Calculations on Sr₄ZrPb₃O₁₂ (P1̄, #2) with HSE06 (remark: doubtful: it includes the strain energy of another functional's geometry) yield a ΔE_mix vs. Pnma SrZrO₃ and Pnma SrPbO₃ of 0.212 meV/atom.

With r²SCAN50, we obtain for Sr₂ZrPbO₆ (P2₁/c, #14) (remark: doubtful: it includes the strain energy of another functional's geometry) a ΔE_mix vs. Pnma SrZrO₃ and Pnma SrPbO₃ of -5.526 meV/atom.